G0W0@ωB97X-D3(BJ)//ωB97X-D3(BJ) run on gaseous NH2OH, name: hydroxylamine finished: ionization energy of occupied level 1, counted from the highest, degenerate levels grouped = 10.7 eV, ionization energy of occupied level 2, counted from the highest, degenerate levels grouped = 11.8 eV, ionization energy of occupied level 3, counted from the highest, degenerate levels grouped = 15.8 eV, ionization energy of occupied level 4, counted from the highest, degenerate levels grouped = 17.5 eV, ionization energy of occupied level 5, counted from the highest, degenerate levels grouped = 17.7 eV
LAK run on orthorhombic Pd3Be (Cmcm, orthorhombic) (remark: not checked against measurements) finished: ballistic conductance per unit area across the (111) plane = 0.678 ×10¹⁵ S/m², average Sharvin conductance per unit area over all plane orientations = 0.630 ×10¹⁵ S/m²
GGA-PBEsol run on W (Im-3m), V migration by the vacancy mechanism, path: the lowest for long-range travel, on W's site, paired with a vacancy of W (remark: a rival form or path lies close; this method missed its lab check) finished: Em(ΔV/V0 = -1.5%, hydrostatic strain) = 1.842 eV, Em(ΔV/V0 = +1.5%, hydrostatic strain) = 1.809 eV, migration energy at -2% biaxial strain in the (110) plane for the most favorable orientation = 1.712 eV, migration energy at +2% biaxial strain in the (110) plane for the most favorable orientation = 1.682 eV, migration energy at -1% strain under uniaxial stress along [100], most favorable orientation = 1.823 eV, migration energy at +1% strain under uniaxial stress along [100], most favorable orientation = 1.814 eV
r²SCAN run on gallium zinc oxide (amorphous, 1 Ga per 5 Zn), H atom (neighbours Ga at 1.65 Å (which has 3 O), Zn at 1.79 Å (3 O); nearest O at 2.83 and 2.83 Å) at an O vacancy holding one H (charge +1; as H on metal; the missing O was bonded to 1 Ga and 2 Zn; nearest metals Ga at 1.8 Å, Zn at 1.9 Å, Zn at 2.4 Å, Zn at 3.3 Å and Zn at 3.6 Å) (remark: such values missed their lab check, which had only other elements; a learned potential made the glass) finished: ²H quadrupolar coupling constant (C_Q) = 0.079 MHz, electric-field-gradient (EFG) asymmetry η = 0.14
r²SCAN+rVV10//rev-vdW-DF2 run on CH3CHI on F-precovered Mo(110) (10.7 F/nm²), cell cross-section 1.12 nm^2 (remark: the same calculation in rev-vdW-DF2 missed its lab check on clean surfaces; the layer rearranges into a higher form than its reference, and a lower one may exist; an adsorbed state may be short-lived; the layer has a lower arrangement that the search missed) finished: formation energy E_f with respect to gaseous CH4, HI and H2 = 0.89 eV
RPBE on rescaled r²SCAN geometries run on cubic titanium nitride (Fm-3m, cubic), isolated [111] nanowire with a diameter of 1.26 nm, made, 96 atoms per unit cell, composition Ti48N48, T = 300 K, transport along the wire axis (remark: not checked against measurements) finished: ballistic conductance Gb = 5.41 G₀, specific ballistic conductance Gb/A = 0.331 ×10¹⁵ S/m², per-area ballistic conductance ratio (G/A)/(G/A)_bulk = 0.256, σ/σ_bulk (same constant τ) = 0.0769, majority-spin fraction of the ballistic conductance = 55 %
LDA run on polar orthorhombic (Pca21) HfO2 with Sc on 6.25% of the cation sites and compensating vacancies on 1.56% of the O sites, (001) film, -1% biaxial strain, Hf30Sc2O63 SQS cell, homogeneous polarization switching via Pbcm with O crossing the cation planes (remark: the same calculation in r2SCAN+rVV10 missed its lab check; real films switch at far lower fields) finished: ideal coercive field from the steepest point of the switching energy profile, forward = 22.3 MV/cm, backward intrinsic coercive field (maximum-slope estimate from the switching path) = 23.1 MV/cm
PBE0-D3(BJ)/SMD//B3LYP-D4 run on aqueous cleavage of the Si-H bond of Si-H at a corner of a ten-atom cage cut from silicon and capped with H, as on a (111) face (a cluster model of silicon) by HF2⁻ with NH4⁺, extra explicit H2O: 3, etchant: 1 mol/L, preassociated, pathway: direct, no adduct (remark: this method missed its lab check) finished: activation free energy at 25 °C (largest rise from the reactants or any earlier minimum) = 120.2 kJ mol⁻¹, log10 of the per-bond transition state theory rate in s⁻¹ at 25 °C with 1 M preformed etchant complex = -8.3
PBEsol on r²SCAN geometries run on hexagonal molybdenum phosphide (P-6m2, hexagonal), Si diffusing interstitially (remark: not checked against measurements) finished: energy barrier for migration parallel to [001] = 0.94 eV, migration barrier in all three dimensions = 1.16 eV, dissolution energy of Si at the rate-limiting saddle point (reference: bulk silicon) = 5.59 eV
G0W0@ωB97X-D3(BJ)//ωB97X-D3(BJ) run on gaseous SiHI2, name: diiodosilyl radical (remark: not checked against measurements) finished: ionization energy of occupied level 13, counted from the highest, degenerate levels grouped = 22.1 eV
HSE06 ΔSCF on r²SCAN geometries run on amorphous mixed oxide of indium, gallium and zinc in the atomic proportions 2:1:3, Zn atom (neighbours O at 1.94, 1.98 and 2.01 Å; H at 1.67 Å; nearest metal Zn at 2.79 Å; 1.67 Å from the defect) at an O vacancy holding one H (charge +1; as H on metal; the missing O was bonded to 1 In and 2 Zn; nearest metals Zn at 1.8 Å, In at 2.0 Å, Zn at 2.6 Å, Zn at 3.4 Å and Zn at 3.4 Å) (remark: not checked against measurements; a learned potential made the glass; without the cell's charged background, about 0.2 eV higher per unit of positive charge) finished: Zn 2p chemical shift in binding energy, referenced to the average of all Zn sites in the defect-free film = 0.51 eV
optB86b-vdW on r²SCAN geometries run on orthorhombic molybdenum mononitride (Pnma, orthorhombic), vacancy-mediated Ge diffusion, on the Mo site, paired with a V_Mo, axes b < c < a (remark: not checked against measurements; the perfect host can distort, which makes this less sure; a structure wasn't relaxed in its final electronic state; activation energies built on it missed their lab check) finished: energy barrier for migration parallel to [010] = 2.90 eV, upper bound on the barrier to 3D long-range migration, Em = 3.43 eV, maximum saddle-point energy of the dopant-moving jumps, with the lowest dopant–vacancy pair as zero = 2.90 eV